DFT results

[r2SCAN+rVV10] ruthenium (0001) surface with an ordered (2×2) oxygen adlayer in hcp hollows at 1/4 monolayer coverage, reaction aniline → C6H6N* + H* (by C-H scission, on the surface's metal atoms), slab cell with a surface area of 1.01 nm² (remark: not checked against measurements): ΔE_rxn (separated reactants → adsorbed products, surface annealed) = -1.18 eV